Simulation summary

At the r²SCAN level, La₄Pd₃Au₅ (#6) shows a nearest neighbours (Pd–Au) of 2.80 Å, a nearest neighbours (Au–Au) of 2.85 Å and a nearest neighbours (La–Pd) of 3.04 Å.

According to r2SCAN+rVV10, BaMgBr4 (I41/a) has a nearest neighbours (Mg–Br) of 2.51 Å and a nearest neighbours (Ba–Br) of 3.28 Å.

At the r2SCAN+rVV10 level, NaAc₂InTe₄ (#10) shows a nearest neighbours (Ac–Te) of 3.32 Å, a nearest neighbours (Na–Te) of 3.37 Å and a nearest neighbours (In–Te) of 3.40 Å.

According to r²SCAN, Heusler Co₂VSn has a nearest neighbours (Co–Sn) of 2.59 Å and a nearest neighbours (Co–V) of 2.59 Å.

At the r²SCAN level, Kurrol's salt (NaPO₃) (#14) shows a nearest neighbours (P–O) of 1.48 Å and a nearest neighbours (Na–O) of 2.33 Å.

At the r²SCAN level, Sc₃Ir₂Ag (#123) shows a nearest neighbours (Sc–Ir) of 2.76 Å and a nearest neighbours (Sc–Ag) of 3.00 Å.

At the r²SCAN level, SrMnRuP₂ (#119) shows a nearest neighbours (Mn–P) of 2.34 Å, a nearest neighbours (Ru–P) of 2.34 Å and a nearest neighbours (Sr–P) of 3.25 Å.

At the r²SCAN level, Ti10Ga3As3 (P-62m) shows a nearest neighbours (Ti–As) of 2.58 Å, a nearest neighbours (Ti–Ga) of 2.58 Å and a nearest neighbours (Ti–Ti) of 2.59 Å.

At the r2SCAN+U level, Pb₂NiNpO₈ (#65) shows a nearest neighbours (Np–O) of 2.02 Å, a nearest neighbours (Ni–O) of 2.08 Å and a nearest neighbours (Pb–O) of 2.12 Å.

At the r²SCAN level, La₂AgGa₃ (#156) shows a nearest neighbours (Ag–Ga) of 2.67 Å, a nearest neighbours (Ga–Ga) of 2.74 Å and a nearest neighbours (La–Ga) of 3.14 Å.

According to r2SCAN+U, NbVMoO₆ (#15) has a nearest neighbours (Nb–O) of 1.94 Å, a nearest neighbours (V–O) of 1.99 Å and a nearest neighbours (Mo–O) of 2.03 Å.

At the r²SCAN level, Ag₈Se₂S (#8) shows a nearest neighbours (Ag–S) of 2.48 Å and a nearest neighbours (Ag–Se) of 2.53 Å.